Simulation summary

At the LDA level, As$_{3}$Ba$_{3}$N$_{8}$O$_{6}$P$_{3}$ [P1, no. 1] (remark: doubtful: it includes the strain energy of another functional's geometry) shows a mixing enthalpy with respect to P-3 Ba$_{3}$P$_{6}$N$_{8}$O$_{6}$ and P-3 Ba$_{3}$As$_{6}$N$_{8}$O$_{6}$ of -0.537 meV/atom.
According to PBEsol, GeMg$_{2}$O$_{6}$Sn [R3, no. 146] has a heat of formation of -2.18 eV/atom.
According to HSE06, Cd2Zn3S2Te3 [R3m] (+1.6% biaxial strain in the (0001) plane) has a mean atomic volume of 28.2 A^3/atom.
At the r²SCAN level, CrIr$_{3}$ [Pm-3m, no. 221] (+1% uniaxial strain along [111]) shows an electronic DOS in a window of about ±0.2 eV centered on the Fermi energy of 0.668 states/eV per atom, a mean Fermi velocity ⟨v$_{F}$⟩ of 5.922 10⁵ m/s, a spin polarization near E$_{F}$ of 41.08 %, a largest single-site spin moment (m$_{max}$) of 2.435 Bohr magnetons, a strain energy of 2.664 meV/atom and an axial stress under uniaxial loading (tensile positive) of 6.105 GPa.